ensemble Monte Carlo (on r²SCAN's valleys corrected by HSE06) run on Mg3HgTe4 (P-43m) finished: percentage fall in electron velocity from its maximum on doubling the field = 18 %, maximum of the electron velocity–field curve = 1.19 10⁷ cm/s, applied field needed to bring electrons to 90% of their highest drift velocity = 33 kV/cm, μ_e along the field (Monte Carlo) = 420 cm²/Vs, average energy per electron in an electric field of 100 kV/cm = 0.470 eV, transient electron drift velocity averaged over the initial 50 nm at 100 kV/cm = 1.85 10⁷ cm/s
HSE06 hybrid DFT run on tetragonal Ag2MgSiS4 (I-42m) finished: electron Fermi-surface complexity factor calculated with the HSE06 hybrid functional = 1, HSE06 electron effective mass along the lightest direction = 0.26 m0, HSE06 electron effective mass along the heaviest direction = 0.28 m0, HSE06 minimum direct CB1–CB2 splitting near the CBM = 1.26 eV, assured Fermi surface complexity factor for electrons from HSE06 = 1, assured conduction-band density of states effective mass at the HSE06 level = 0.26 m0